Calculated properties

(110) face of germanium capped with hydrogen atoms, reaction Si2H6(g) + H* → Si2H5* + H2(g) (exchange with a surface group; the molecule's Si atom gives one of its own H atoms to the leaving group, and takes the surface's) at a surface Ge atom, A = 1.36 nm² per surface cell
functional: transition-state theory on ωB97M-V//r2SCAN+rVV10
remark: not checked against measurements
lg(r/s⁻¹) per free surface site, gas → TS, 1 Torr, 300 °C: -13.1
lg(r/s⁻¹) per free surface site, gas → TS, 1 Torr, 400 °C: -10.5
lg(r/s⁻¹) per free surface site, gas → TS, 1 Torr, 500 °C: -8.6
log10 of the surface reaction rate constant in s⁻¹, starting from the adsorbed state, at 300 °C: -5.4
log10 of the surface reaction rate constant in s⁻¹, starting from the adsorbed state, at 400 °C: -2.6
log10 of the surface reaction rate constant in s⁻¹, starting from the adsorbed state, at 500 °C: -0.5